Computed values

| Compound | Space group | Theory | Result |
|---|---|---|---|
| Al2Ge2O7 | C2/m | r²SCAN + SOC | magnitude of the valence-band spin splitting 0.00 meV; valence-band spin-splitting coefficient α 0.00 eV Å; energy separation of the spin-split conduction bands 0.00 meV; spin-splitting coefficient α for conduction electrons 0.00 eV Å |
| Cs2CuScBr6 | Fm-3m | r²SCAN + SOC | magnitude of the valence-band spin splitting 0.00 meV; valence-band spin-splitting coefficient α 0.00 eV Å; energy separation of the spin-split conduction bands 0.00 meV; spin-splitting coefficient α for conduction electrons 0.00 eV Å |
| Na2CaV4O12 | P4/nbm | r²SCAN + SOC | magnitude of the valence-band spin splitting 0.00 meV; valence-band spin-splitting coefficient α 0.00 eV Å; energy separation of the spin-split conduction bands 0.00 meV; spin-splitting coefficient α for conduction electrons 0.00 eV Å |
| Ca2CdN2 | I4/mmm | r²SCAN + SOC | magnitude of the valence-band spin splitting 0.00 meV; valence-band spin-splitting coefficient α 0.00 eV Å; energy separation of the spin-split conduction bands 0.00 meV; spin-splitting coefficient α for conduction electrons 0.00 eV Å |
| Ag3WO3F3 | R3 | r²SCAN + SOC | magnitude of the valence-band spin splitting 72 meV; energy separation of the spin-split conduction bands 0.00 meV |
| CsTl3Br4 | Cmmm | r²SCAN + SOC | magnitude of the valence-band spin splitting 0.00 meV; valence-band spin-splitting coefficient α 0.00 eV Å; energy separation of the spin-split conduction bands 0.00 meV; spin-splitting coefficient α for conduction electrons 0.00 eV Å |
| Rb4GeO4 | P21/c | r²SCAN + SOC | magnitude of the valence-band spin splitting 0.00 meV; valence-band spin-splitting coefficient α 0.00 eV Å; energy separation of the spin-split conduction bands 0.00 meV; spin-splitting coefficient α for conduction electrons 0.00 eV Å |
| AuI3 | P-1 | r²SCAN + SOC | magnitude of the valence-band spin splitting 0.00 meV; valence-band spin-splitting coefficient α 0.00 eV Å; energy separation of the spin-split conduction bands 0.00 meV; spin-splitting coefficient α for conduction electrons 0.00 eV Å |